First-principles data

With DFT (PBEsol), we obtain for diffusion of the interstitial O along the coincidence interface of Si-terminated CoSi2(111) with Ta-terminated WC-type TaN(0001) (matched at 7:12 surface cells, rotated by 10.9°, TaN strained by -2.2% and -2.2%) (remark: the same calculation in r2SCAN missed its lab check; an idealized interface) a segregation energy relative to the same defect in bulk CoSi2 (negative = favourable) of -1.64 eV.
With rev-vdW-DF2//r2SCAN+rVV10, we obtain for the reaction Hf(SCH3)3* + F* + CH3SH(g) → Hf(SCH3)4* + HF(g) at a top Hf atom (originally bonded to 6 F) on (100) facet of HfF4 (1.52 nm² cell) (remark: not checked against measurements; a state may be metastable) an energy of reaction for ligand uptake of 1.06 eV.